Computed values

PBEsol predicts that rhombohedral TiSiC$_2$ (R3m, No. 160) has an elastic stiffness constant C$_{13}$ of 101.6 GPa, an elastic stiffness constant C$_{33}$ of 372.1 GPa and an elastic stiffness constant C$_{44}$ of 24.05 GPa. LDA gives CuAu-ordered InGaSb$_2$ (P-4m2, No. 115) (remark: doubtful) an elastic stiffness constant C$_{13}$ of 39.78 GPa, an elastic stiffness constant C$_{33}$ of 77.01 GPa and an elastic stiffness constant C$_{44}$ of 33.71 GPa. PBE gives tetragonal KAlF$_4$ (I-4m2, No. 119) an elastic stiffness constant C$_{13}$ of 8.12 GPa, an elastic stiffness constant C$_{33}$ of 25.36 GPa and an elastic stiffness constant C$_{44}$ of 1.60 GPa. PBEsol gives GaBPAs (R3m) an elastic stiffness constant C$_{13}$ of 42.37 GPa, an elastic stiffness constant C$_{33}$ of 243.6 GPa, an elastic stiffness constant C$_{44}$ of 65.69 GPa, a Hill-averaged Poisson ratio of 0.206, a hardness (Vickers, empirical estimate) of 11.10 GPa and a polycrystalline P-wave velocity of 6.615 km/s. PBEsol predicts that Ga3PAsSb (P3m1) (remark: doubtful) has an elastic stiffness constant C$_{13}$ of 32.68 GPa, an elastic stiffness constant C$_{33}$ of 135.5 GPa and an elastic stiffness constant C$_{44}$ of 34.11 GPa. optB88-vdW gives trigonal GeSc$_4$Te$_7$ (P-3m1, No. 164) an elastic stiffness constant C$_{13}$ of 25.78 GPa, an elastic stiffness constant C$_{33}$ of 65.42 GPa, an elastic stiffness constant C$_{44}$ of 22.85 GPa, a Hill-averaged Poisson ratio of 0.257, a polycrystalline P-wave velocity of 3.736 km/s and a shear sound speed (polycrystalline) of 2.138 km/s. PBE predicts that trigonal B$_2$NP (P3m1, No. 156) has an elastic stiffness constant C$_{13}$ of 55.32 GPa, an elastic stiffness constant C$_{33}$ of 643.8 GPa and an elastic stiffness constant C$_{44}$ of 166.7 GPa. r2SCAN predicts that wurtzite AlP has an elastic stiffness constant C$_{13}$ of 43.96 GPa, an elastic stiffness constant C$_{33}$ of 188.4 GPa, an elastic stiffness constant C$_{44}$ of 41.42 GPa, a Hill-averaged Poisson ratio of 0.265, a hardness (Vickers, empirical estimate) of 7.642 GPa and a polycrystalline P-wave velocity of 8.215 km/s. Measurements on AlP (F-43m) find a microindentation hardness of 5.5 GPa. PBEsol gives HfNbC2 (P4/mmm) an elastic stiffness constant C$_{13}$ of 110.3 GPa, an elastic stiffness constant C$_{33}$ of 663.6 GPa, an elastic stiffness constant C$_{44}$ of 183.9 GPa, a Hill-averaged Poisson ratio of 0.203, a polycrystalline P-wave velocity of 7.347 km/s and a shear sound speed (polycrystalline) of 4.483 km/s. PBE predicts that trigonal PbGeMoO$_6$ (P312, No. 149) has an elastic stiffness constant C$_{13}$ of 51.44 GPa, an elastic stiffness constant C$_{33}$ of 99.98 GPa, an elastic stiffness constant C$_{44}$ of 33.63 GPa, a Hill-averaged Poisson ratio of 0.332, a polycrystalline P-wave velocity of 4.779 km/s and a shear sound speed (polycrystalline) of 2.394 km/s. revPBE predicts that LiInTe2 (P-4m2) has an elastic stiffness constant C$_{13}$ of 16.79 GPa, an elastic stiffness constant C$_{33}$ of 30.15 GPa and an elastic stiffness constant C$_{44}$ of 12.28 GPa. PBE gives rhombohedral CsLi$_6$BiO$_6$ (R-3m, No. 166) an elastic stiffness constant C$_{13}$ of 31.66 GPa, an elastic stiffness constant C$_{33}$ of 172.0 GPa, an elastic stiffness constant C$_{44}$ of 47.71 GPa, a Hill-averaged Poisson ratio of 0.232, a polycrystalline P-wave velocity of 5.458 km/s and a shear sound speed (polycrystalline) of 3.223 km/s. r2SCAN predicts that tetragonal ZrTaSi$_2$ (P4/mmm, No. 123) has an elastic stiffness constant C$_{13}$ of 45.03 GPa, an elastic stiffness constant C$_{33}$ of 337.6 GPa, an elastic stiffness constant C$_{44}$ of 35.87 GPa, a Hill-averaged Poisson ratio of 0.301, a polycrystalline P-wave velocity of 5.469 km/s and a shear sound speed (polycrystalline) of 2.916 km/s. PBE predicts that tetragonal Li$_2$MgSb (P4/mmm, No. 123) (in the Li$_2$MgBi lattice) has an elastic stiffness constant C$_{13}$ of 7.70 GPa, an elastic stiffness constant C$_{33}$ of 52.23 GPa, an elastic stiffness constant C$_{44}$ of 20.92 GPa, a Hill-averaged Poisson ratio of 0.140, a polycrystalline P-wave velocity of 4.313 km/s and a shear sound speed (polycrystalline) of 2.792 km/s. PBE+D3 gives LiAgH2 (R-3m) an elastic stiffness constant C$_{13}$ of 14.45 GPa, an elastic stiffness constant C$_{33}$ of 100.8 GPa, an elastic stiffness constant C$_{44}$ of 8.60 GPa, a Hill-averaged Poisson ratio of 0.292, a polycrystalline P-wave velocity of 3.526 km/s and a shear sound speed (polycrystalline) of 1.909 km/s. PBEsol gives rhombohedral B$_2$CS (R3m, No. 160) an elastic stiffness constant C$_{13}$ of 87.96 GPa, an elastic stiffness constant C$_{33}$ of 117.4 GPa and an elastic stiffness constant C$_{44}$ of 157.6 GPa.